DFT results

According to DFT (r2SCAN), MoFe4Ru in F-43m has a Mo 4d electron count per atom (filled states) of 5.3, a DOS-weighted average of E − EF over occupied Mo 4d states of -2.78 eV, a Fe 3d electron count per atom (filled states) of 6.7, a DOS-weighted average of E − EF over occupied Fe 3d states of -2.67 eV, a Ru 4d electron count per atom (filled states) of 7.3 and a DOS-weighted average of E − EF over occupied Ru 4d states of -2.54 eV. At the DFT (r2SCAN) level, Sr2NiSi3 in Pmm2 shows a Ni 3d electron count per atom (filled states) of 9.0, a DOS-weighted average of E − EF over occupied Ni 3d states of -1.83 eV, a Si 3p electron count per atom (filled states) of 3.4 and a DOS-weighted average of E − EF over occupied Si 3p states of -2.93 eV. At the DFT (r2SCAN) level, ScHfPtZn in F-43m shows a Zn 3d electron count per atom (filled states) of 9.9 and a DOS-weighted average of E − EF over occupied Zn 3d states of -7.69 eV. At the r²SCAN+U+rVV10 level, Cs3Mo2I9 in P63/mmc shows a Cs 5p electron count per atom (filled states) of 6.0, a cesium 5p band centre (filled states only, valence band top at zero) of -7.51 eV, a Mo 4d electron count per atom (filled states) of 4.8, a molybdenum 4d band centre (filled states only, valence band top at zero) of -2.70 eV, an I 5p electron count per atom (filled states) of 5.4 and an iodine 5p band centre (filled states only, valence band top at zero) of -1.59 eV. According to r²SCAN+rVV10, Y4Te2SeS in P2/m has an Y 4d electron count per atom (filled states) of 2.2, a Te 5s electron count per atom (filled states) of 1.6, a DOS-weighted average of E − EF over occupied Te 5s states of -12.65 eV, a Te 5p electron count per atom (filled states) of 4.6, a DOS-weighted average of E − EF over occupied Te 5p states of -4.23 eV and a Se 4p electron count per atom (filled states) of 4.5. According to DFT (r2SCAN), Zr3NiRhAuZn3 in P-6 has a Zr 4d electron count per atom (filled states) of 3.3, a DOS-weighted average of E − EF over occupied Zr 4d states of -2.22 eV, a Ni 3d electron count per atom (filled states) of 8.8, a DOS-weighted average of E − EF over occupied Ni 3d states of -2.19 eV, a Rh 4d electron count per atom (filled states) of 8.4 and a DOS-weighted average of E − EF over occupied Rh 4d states of -2.98 eV. According to DFT (r2SCAN), strontium zinc oxysulfide in P212121 has a Zn 3d electron count per atom (filled states) of 9.9, a zinc 3d band centre (filled states only, valence band top at zero) of -5.47 eV, an O 2p electron count per atom (filled states) of 5.4, an oxygen 2p band centre (filled states only, valence band top at zero) of -2.16 eV, a S 3p electron count per atom (filled states) of 5.3 and a sulfur 3p band centre (filled states only, valence band top at zero) of -1.52 eV. According to r²SCAN+rVV10, Hg3SnTe2F6 in C2/m has a Te 5s electron count per atom (filled states) of 1.9, a tellurium 5s band centre (filled states only, valence band top at zero) of -10.16 eV, a Te 5p electron count per atom (filled states) of 4.4, a tellurium 5p band centre (filled states only, valence band top at zero) of -1.40 eV, a F 2p electron count per atom (filled states) of 5.7 and a fluorine 2p band centre (filled states only, valence band top at zero) of -2.99 eV. At the r²SCAN+rVV10 level, K2AgI4 in P21/m shows a K 3p electron count per atom (filled states) of 6.0, a DOS-weighted average of E − EF over occupied K 3p states of -13.38 eV, an Ag 4d electron count per atom (filled states) of 9.9, a DOS-weighted average of E − EF over occupied Ag 4d states of -3.19 eV, an I 5p electron count per atom (filled states) of 5.5 and a DOS-weighted average of E − EF over occupied I 5p states of -1.90 eV. At the r²SCAN+rVV10 level, CaCl2·2H2O in Pbcn shows an O 2p electron count per atom (filled states) of 5.1, an oxygen 2p band centre (filled states only, valence band top at zero) of -3.43 eV, a H 1s electron count per atom (filled states) of 0.4, a hydrogen 1s band centre (filled states only, valence band top at zero) of -6.36 eV, a Cl 3p electron count per atom (filled states) of 5.7 and a chlorine 3p band centre (filled states only, valence band top at zero) of -0.82 eV. At the DFT (r2SCAN) level, LiInGe2O6 in C2/c shows a Ge 4p electron count per atom (filled states) of 1.0, a germanium 4p band centre (filled states only, valence band top at zero) of -3.83 eV, an O 2p electron count per atom (filled states) of 5.0 and an oxygen 2p band centre (filled states only, valence band top at zero) of -2.08 eV. At the DFT (r2SCAN) level, Ca2Au3Ga4 in Cmce shows an Au 5d electron count per atom (filled states) of 9.6, a DOS-weighted average of E − EF over occupied Au 5d states of -5.24 eV, a Ga 4s electron count per atom (filled states) of 1.4, a DOS-weighted average of E − EF over occupied Ga 4s states of -6.30 eV, a Ga 4p electron count per atom (filled states) of 2.5 and a DOS-weighted average of E − EF over occupied Ga 4p states of -3.16 eV. At the DFT (r2SCAN) level, CaSnGe2O6 in C2/c shows a Sn 5s electron count per atom (filled states) of 1.6, a tin 5s band centre (filled states only, valence band top at zero) of -4.01 eV, a Sn 5p electron count per atom (filled states) of 1.1, a tin 5p band centre (filled states only, valence band top at zero) of -3.94 eV, a Ge 4s electron count per atom (filled states) of 0.5 and a germanium 4s band centre (filled states only, valence band top at zero) of -9.15 eV. At the DFT (r2SCAN) level, spinel CuRh2S4 in Fd-3m shows a Cu 3d electron count per atom (filled states) of 9.6, a DOS-weighted average of E − EF over occupied Cu 3d states of -2.49 eV, a Rh 4d electron count per atom (filled states) of 7.8, a DOS-weighted average of E − EF over occupied Rh 4d states of -2.85 eV, a S 3p electron count per atom (filled states) of 4.5 and a DOS-weighted average of E − EF over occupied S 3p states of -3.94 eV. At the DFT (r2SCAN) level, SrTcO3 in Imma shows a Tc 4d electron count per atom (filled states) of 4.8, a technetium 4d band centre (filled states only, valence band top at zero) of -3.90 eV, an O 2p electron count per atom (filled states) of 5.1 and an oxygen 2p band centre (filled states only, valence band top at zero) of -4.24 eV. According to DFT (r2SCAN), La2Ni4CuSn3 in P-4m2 has a Cu 3d electron count per atom (filled states) of 9.7, a DOS-weighted average of E − EF over occupied Cu 3d states of -2.67 eV, a Sn 5s electron count per atom (filled states) of 1.4, a DOS-weighted average of E − EF over occupied Sn 5s states of -7.75 eV, a Sn 5p electron count per atom (filled states) of 3.0 and a DOS-weighted average of E − EF over occupied Sn 5p states of -2.77 eV. According to r²SCAN+U, Co(VO)2(PO4)2·4H2O in P-1 has a P 3p electron count per atom (filled states) of 1.0, a phosphorus 3p band centre (filled states only, valence band top at zero) of -6.43 eV, an O 2p electron count per atom (filled states) of 5.0 and an oxygen 2p band centre (filled states only, valence band top at zero) of -4.40 eV. According to r²SCAN+U, KNi4(PO4)3 in Pnnm has an O 2p electron count per atom (filled states) of 5.1 and an oxygen 2p band centre (filled states only, valence band top at zero) of -3.63 eV. At the DFT (r2SCAN) level, Tb3CrSe6 in Pnnm shows a Tb 5d electron count per atom (filled states) of 1.9, a Cr 3d electron count per atom (filled states) of 4.7, a chromium 3d band centre (filled states only, valence band top at zero) of -2.27 eV, a Se 4p electron count per atom (filled states) of 4.6 and a selenium 4p band centre (filled states only, valence band top at zero) of -2.75 eV. At the DFT (r2SCAN) level, B2 NdTl shows a Nd 5d electron count per atom (filled states) of 2.2, a DOS-weighted average of E − EF over occupied Nd 5d states of -1.73 eV, a Tl 6s electron count per atom (filled states) of 1.4, a DOS-weighted average of E − EF over occupied Tl 6s states of -6.76 eV, a Tl 6p electron count per atom (filled states) of 2.0 and a DOS-weighted average of E − EF over occupied Tl 6p states of -1.61 eV. According to DFT (r2SCAN), Sc11Fe4In9 in Cmmm has an In 5p electron count per atom (filled states) of 2.5 and a DOS-weighted average of E − EF over occupied In 5p states of -2.46 eV. At the r²SCAN+rVV10 level, Cs2SrCu2I6 in C2/m shows a Cs 5p electron count per atom (filled states) of 6.0, a cesium 5p band centre (filled states only, valence band top at zero) of -8.28 eV, a Cu 3d electron count per atom (filled states) of 9.9, a copper 3d band centre (filled states only, valence band top at zero) of -1.11 eV, an I 5p electron count per atom (filled states) of 5.6 and an iodine 5p band centre (filled states only, valence band top at zero) of -2.27 eV. According to r²SCAN+rVV10, Li3YAc2Se6 in C2/m has an Y 4d electron count per atom (filled states) of 1.8, an Ac 6d electron count per atom (filled states) of 1.9, an Ac 5f electron count per atom (filled states) of 0.5, an actinium 5f band centre (filled states only, valence band top at zero) of -2.51 eV, a Se 4p electron count per atom (filled states) of 4.8 and a selenium 4p band centre (filled states only, valence band top at zero) of -1.80 eV. According to DFT (r2SCAN), Sc2ZnGa5 in Pbam has a Sc 3d electron count per atom (filled states) of 2.2, a DOS-weighted average of E − EF over occupied Sc 3d states of -2.18 eV, a Zn 3d electron count per atom (filled states) of 9.9, a DOS-weighted average of E − EF over occupied Zn 3d states of -7.76 eV, a Ga 4s electron count per atom (filled states) of 1.1 and a DOS-weighted average of E − EF over occupied Ga 4s states of -6.54 eV. According to DFT (r2SCAN), CsAu(SO4)2 in P21/c has a Cs 5p electron count per atom (filled states) of 6.0, a cesium 5p band centre (filled states only, valence band top at zero) of -5.18 eV, an Au 5d electron count per atom (filled states) of 8.9, a gold 5d band centre (filled states only, valence band top at zero) of -3.30 eV, a S 3p electron count per atom (filled states) of 1.3 and a sulfur 3p band centre (filled states only, valence band top at zero) of -6.01 eV. At the r²SCAN+U level, Na2FeReO6 in R-3 shows a Fe 3d electron count per atom (filled states) of 5.6, an iron 3d band centre (filled states only, valence band top at zero) of -5.54 eV, a Re 5d electron count per atom (filled states) of 3.8, a rhenium 5d band centre (filled states only, valence band top at zero) of -5.07 eV, an O 2p electron count per atom (filled states) of 5.0 and an oxygen 2p band centre (filled states only, valence band top at zero) of -2.43 eV. At the DFT (r2SCAN) level, Sc4IrAl in F-43m shows a Sc 3d electron count per atom (filled states) of 1.8, a DOS-weighted average of E − EF over occupied Sc 3d states of -1.60 eV, an Ir 5d electron count per atom (filled states) of 8.2, a DOS-weighted average of E − EF over occupied Ir 5d states of -3.03 eV, an Al 3p electron count per atom (filled states) of 2.7 and a DOS-weighted average of E − EF over occupied Al 3p states of -2.32 eV. At the DFT (r2SCAN) level, HfTiZn2 in P4/mmm shows a Hf 5d electron count per atom (filled states) of 3.7, a DOS-weighted average of E − EF over occupied Hf 5d states of -2.00 eV, a Ti 3d electron count per atom (filled states) of 3.1, a DOS-weighted average of E − EF over occupied Ti 3d states of -1.48 eV, a Zn 3d electron count per atom (filled states) of 9.9 and a DOS-weighted average of E − EF over occupied Zn 3d states of -7.29 eV. At the DFT (r2SCAN) level, SrTa2O3(PO4)2 in R-3m shows a Ta 5d electron count per atom (filled states) of 2.3, a tantalum 5d band centre (filled states only, valence band top at zero) of -4.30 eV, a P 3p electron count per atom (filled states) of 1.0, a phosphorus 3p band centre (filled states only, valence band top at zero) of -5.13 eV, an O 2p electron count per atom (filled states) of 5.0 and an oxygen 2p band centre (filled states only, valence band top at zero) of -2.79 eV. At the DFT (r2SCAN) level, Ni2Zn in P2/m shows a Ni 3d electron count per atom (filled states) of 8.9, a DOS-weighted average of E − EF over occupied Ni 3d states of -1.84 eV, a Zn 3d electron count per atom (filled states) of 10 and a DOS-weighted average of E − EF over occupied Zn 3d states of -7.42 eV. At the DFT (r2SCAN) level, Al2VO4(OH)3 in C2/m shows a H 1s electron count per atom (filled states) of 0.3 and a hydrogen 1s band centre (filled states only, valence band top at zero) of -6.18 eV. At the DFT (r2SCAN) level, TaV5Ir2 in P-4m2 shows a Ta 5d electron count per atom (filled states) of 4.1, a DOS-weighted average of E − EF over occupied Ta 5d states of -2.82 eV, a V 3d electron count per atom (filled states) of 3.9, a DOS-weighted average of E − EF over occupied V 3d states of -1.93 eV, an Ir 5d electron count per atom (filled states) of 7.8 and a DOS-weighted average of E − EF over occupied Ir 5d states of -3.99 eV.